Simulation summary

We ran AM05 on cesium chloride (CsCl) in #221 ((110) plane strained biaxially by -1.5%) and found that its strain energy E<sub>s</sub> is 1.615 meV atom⁻¹ and its mean in-plane stress σ<sub>∥</sub> (positive = tensile) is -0.524 GPa. We ran PBE on BeZnSe<sub>2</sub> in #156 (applied [0001]–[11-20] shear of +3%) and found that its strain energy E<sub>s</sub> is 1.733 meV atom⁻¹ and its tangential stress is 0.907 GPa. We ran CHGNet 0.3.0 (machine-learned potential) on MAX-phase V<sub>2</sub>GaN (+2% uniaxial strain parallel to [0001]) and found that its strain energy E<sub>s</sub> is 1.171 meV atom⁻¹ and its uniaxial stress (tension positive) is 1.610 GPa. When SnGeBi<sub>2</sub>Te<sub>5</sub> in #160 ((0001) plane strained biaxially by -0.5%) is calculated with rev-vdW-DF2, the strain energy E<sub>s</sub> is 0.398 meV atom⁻¹ and the mean in-plane stress σ<sub>∥</sub> (positive = tensile) is -0.341 GPa. When 24R-silicon carbide (biaxially strained by +1.5% in the (0001) plane, cell otherwise fixed) is calculated with PBEsol, the strain energy E<sub>s</sub> is 8.444 meV atom⁻¹ and the mean in-plane stress σ<sub>∥</sub> (positive = tensile) is 8.516 GPa. We ran PBEsol on HZO (HfZrO<sub>4</sub>) in #14 ((001) plane strained biaxially by -1.5%) and found that its strain energy E<sub>s</sub> is 6.372 meV atom⁻¹ and its mean in-plane stress σ<sub>∥</sub> (positive = tensile) is -5.310 GPa. When ScAlN<sub>2</sub> in #123 ((100) plane strained biaxially by -2.4%) is calculated with PBEsol, the strain energy E<sub>s</sub> is 20.52 meV atom⁻¹ and the mean in-plane stress σ<sub>∥</sub> (positive = tensile) is -14.05 GPa. When Zn<sub>2</sub>SSe in #156 ((0001) plane strained biaxially by +1.5%) is calculated with PET-OMat-S (machine-learned potential), the strain energy E<sub>s</sub> is 3.891 meV atom⁻¹ and the mean in-plane stress σ<sub>∥</sub> (positive = tensile) is 1.850 GPa. We ran PET-OMat-S (machine-learned potential) on Cd2SSe in R-3m (+1.6% biaxial strain in the (0001) plane, other dimensions held) and found that its strain energy E<sub>s</sub> is 4.923 meV atom⁻¹ and its mean in-plane stress σ<sub>∥</sub> (positive = tensile) is 2.146 GPa. We ran PET-OMat-S+D3(BJ) (machine-learned potential) on cubic SrF2 in Fm-3m (-0.75% biaxial strain in the (001) plane) and found that its strain energy E<sub>s</sub> is 0.753 meV atom⁻¹ and its mean in-plane stress σ<sub>∥</sub> (positive = tensile) is -0.996 GPa. When SnSi<sub>3</sub>O<sub>8</sub> in #143 ((0001) plane strained biaxially by +3%) is calculated with PET-OMAD-S (machine-learned potential), the strain energy E<sub>s</sub> is 5.465 meV atom⁻¹ and the mean in-plane stress σ<sub>∥</sub> (positive = tensile) is 2.303 GPa. When beta-NiZn in Pm-3m (-3.6% uniaxial strain along [001]) is calculated with PBE (remark: doubtful), the strain energy E<sub>s</sub> is -0.511 meV atom⁻¹ and the uniaxial stress (tension positive) is 0.047 GPa. When K2TeO3 in P-3 (-1.5% biaxial strain in the (0001) plane) is calculated with PET-OMat-S+D3(BJ) (machine-learned potential), the strain energy E<sub>s</sub> is 2.107 meV atom⁻¹ and the mean in-plane stress σ<sub>∥</sub> (positive = tensile) is -1.146 GPa. When MgCd<sub>2</sub>ZnS<sub>4</sub> in #156 (uniaxial [11-20] strain of -3.6%, laterally clamped) is calculated with PBE, the strain energy E<sub>s</sub> is 8.169 meV atom⁻¹ and the uniaxial stress (tension positive) is -3.064 GPa. When Mg<sub>3</sub>ZnO<sub>4</sub> in #156 ((11-20) plane strained biaxially by -1.5%) is calculated with PET-OMAD-S (machine-learned potential), the strain energy E<sub>s</sub> is 2.457 meV atom⁻¹ and the mean in-plane stress σ<sub>∥</sub> (positive = tensile) is -2.127 GPa. We ran revPBE+D3(BJ) on 1T-tin disulfide (+2% uniaxial strain parallel to [1-100]) and found that its strain energy E<sub>s</sub> is 3.042 meV atom⁻¹ and its uniaxial stress (tension positive) is 2.291 GPa. When GaAl3O6 in R3 (+2.4% biaxial strain in the (0001) plane) is calculated with SevenNet-l3i5 (machine-learned potential), the strain energy E<sub>s</sub> is 15.87 meV atom⁻¹ and the mean in-plane stress σ<sub>∥</sub> (positive = tensile) is 11.32 GPa. We ran PBE+D3(BJ) on MoSSe in #156 ((0001) plane strained biaxially by -3%) and found that its strain energy E<sub>s</sub> is 28.45 meV atom⁻¹ and its mean in-plane stress σ<sub>∥</sub> (positive = tensile) is -8.419 GPa. We ran PBE+D3(BJ) on 2H-WSSe (applied [0001]–[11-20] shear of +3.6%) and found that its strain energy E<sub>s</sub> is 1.662 meV atom⁻¹ and its tangential stress is 0.767 GPa. We ran PET-OMat-S+D3(BJ) (machine-learned potential) on In3GaSe3S in P3m1 (+2.4% biaxial strain in the (0001) plane, other dimensions held) and found that its strain energy E<sub>s</sub> is 8.795 meV atom⁻¹ and its mean in-plane stress σ<sub>∥</sub> (positive = tensile) is 2.018 GPa. When Sr<sub>3</sub>P<sub>4</sub> in #43 (+1.5% uniaxial strain parallel to [001]) is calculated with PET-OMAD-S (machine-learned potential), the strain energy E<sub>s</sub> is 1.305 meV atom⁻¹ and the uniaxial stress (tension positive) is 1.094 GPa. When NaAgO in #216 (biaxially strained by +2% in the (001) plane, cell otherwise fixed) is calculated with PBEsol, the strain energy E<sub>s</sub> is 5.423 meV atom⁻¹ and the mean in-plane stress σ<sub>∥</sub> (positive = tensile) is 3.102 GPa. When LiNbO<sub>2</sub>S in #9 (biaxially strained by +2.25% in the (001) plane, cell otherwise fixed) is calculated with PBEsol, the strain energy E<sub>s</sub> is 7.897 meV atom⁻¹ and the mean in-plane stress σ<sub>∥</sub> (positive = tensile) is 4.381 GPa. We ran r2SCAN+D3(BJ) on TaVO5 in Pmn21 (+1.6% biaxial strain in the (010) plane) and found that its strain energy E<sub>s</sub> is 7.146 meV atom⁻¹ and its mean in-plane stress σ<sub>∥</sub> (positive = tensile) is 5.219 GPa.